DFT results

HSE06 gives Se on O's site in monoclinic ZrO2 (P21/c) (on the O site with 3 Zr neighbours at a mean 2.09 Å, net spin 0 μB at charge +2 and 1 μB at charge +1, in a metastable form at charge +2) (remark: it has rearranged away from the named sites; one charge is never the lowest (negative U); the host also self-traps holes; such barriers missed their lab check, and real ones can be far lower) a classical h⁺ capture barrier (CCD curve crossing, q_initial = +1) of 0.13 eV and a Marcus barrier for hole capture in charge state +1 of 0.08 eV.

HSE06 gives the In vacancy paired with substitutional Ga on the In site (V_In–Ga_In) in bixbyite In2O3 (on the In site with 6 O neighbours at a mean 2.18 Å and the In site with 6 O neighbours at a mean 2.19 Å, net spin 1 μB at charge -2 and 0 μB at charge -3, in a metastable form at charge -2) (remark: one charge is never the lowest (negative U); the carrier changes its orbital on the way; such barriers missed their lab check, and real ones can be far lower) a classical electron-capture energy barrier from the crossing of the configuration-coordinate curves, initial charge -2 of 0.02 eV and a ΔEb for e⁻ capture (Marcus), initial charge state -2 of 0.00 eV.

r2SCAN gives C on O's site in HfO2 (Pca21) (on the O site with 4 Hf neighbours at a mean 2.18 Å, net spin 0 μB at charge +4 and 1 μB at charge +3, in a metastable form at charge +3) (remark: it has rearranged away from the named sites; such barriers missed their lab check, and real ones can be far lower) a classical h⁺ capture barrier (CCD curve crossing, q_initial = +3) of 1.46 eV.

HISS predicts that substitutional N on the O site (N_O) in anatase TiO2 (net spin 1 μB at charge +2 and 0 μB at charge +1, in a metastable form at charge +1) (remark: one charge is never the lowest (negative U); it has rearranged away from the named sites; a lower electronic state was found; one vibration describes it poorly; the host also self-traps holes; such barriers missed their lab check, and real ones can be far lower) has a classical h⁺ capture barrier (CCD curve crossing, q_initial = +1) of 1.22 eV and a Marcus barrier for hole capture in charge state +1 of 0.68 eV.

DD-r²SCAN gives N on O's site in HfZrO4 (Pc) (on the O site with 2 Hf + 2 Zr neighbours at a mean 2.19 Å, net spin 1 μB at charge 0 and 0 μB at charge -1, in a metastable form at charge 0) (remark: one charge is never the lowest (negative U); such barriers missed their lab check, and real ones can be far lower) a classical electron-capture energy barrier from the crossing of the configuration-coordinate curves, initial charge 0 of 1.89 eV and a ΔEb for e⁻ capture (Marcus), initial charge state 0 of 1.94 eV.

r2SCAN predicts that Pd on Ga's site in β-Ga2O3 (C2/m) (on the Ga site with 6 O neighbours at a mean 2.00 Å, net spin 1 μB at charge 0 and 2 μB at charge -1) (remark: such barriers missed their lab check, and real ones can be far lower) has a classical electron-capture energy barrier from the crossing of the configuration-coordinate curves, initial charge 0 of 0.07 eV and a ΔEb for e⁻ capture (Marcus), initial charge state 0 of 0.06 eV.

DD-r²SCAN predicts that the O vacancy paired with substitutional C on the O site (V_O–C_O) in alpha-quartz SiO2 (net spin 1 μB at charge -1 and 0 μB at charge -2) (remark: such barriers missed their lab check, and real ones can be far lower) has a classical electron-capture energy barrier from the crossing of the configuration-coordinate curves, initial charge -1 of 0.10 eV and a ΔEb for e⁻ capture (Marcus), initial charge state -1 of 0.09 eV.

r2SCAN predicts that Mg on Si's site in 3C-SiC (F-43m) (net spin 1 μB at charge -1 and 0 μB at charge -2) (remark: such barriers missed their lab check, and real ones can be far lower) has a classical electron-capture energy barrier from the crossing of the configuration-coordinate curves, initial charge -1 of 0.09 eV.

DD-r²SCAN predicts that Na on Al's site in alpha-Al2O3 (R-3c) (net spin 3 μB at charge +1 and 2 μB at charge 0) (remark: the spin is unsure; from an extrapolated curve; such barriers missed their lab check, and real ones can be far lower) has a classical h⁺ capture barrier (CCD curve crossing, q_initial = 0) of 0.02 eV.

DD-r²SCAN predicts that substitutional Re on the Al site (Re_Al) in AlN (net spin 5 μB at charge -1 and 4 μB at charge -2, in a metastable form at charge -2) (remark: the carrier changes its orbital on the way; from an extrapolated curve; such barriers missed their lab check, and real ones can be far lower) has a classical electron-capture energy barrier from the crossing of the configuration-coordinate curves, initial charge -1 of 0.00 eV.